Task: estimate the r2SCAN with HSE06 band edges result for a vacancy on the boron sublattice in Sr7Hf(BO3)6 (R-3) (in the growth regime where the defect forms most readily) (remark: further charges may be stable).
Answer: formation energy with Fermi level in mid gap 2.60 eV

Q: What does r2SCAN with HSE06 band edges give for a nickel-on-vanadium substitution in Sr2V2O7 (C2/m) (in the growth regime where the defect forms most readily)?
A: The formation energy with Fermi level in mid gap is 4.43 eV.

Task: estimate the r2SCAN with HSE06 band edges result for a magnesium-on-gallium substitution in Ga3AlN4 (Cm) (Wyckoff 2a (0.25, 0, 0.58), at the chemical potential limit that most favors the defect) (remark: further charges may be stable).
Answer: formation energy with Fermi level in mid gap 0.73 eV

Q: What does r2SCAN+rVV10 with HSE06 band edges give for a vacancy on the aluminum sublattice in AgAlTeSe (I2_12_12_1) (in the growth regime where the defect forms most readily)?
A: The formation energy with Fermi level in mid gap is 1.84 eV.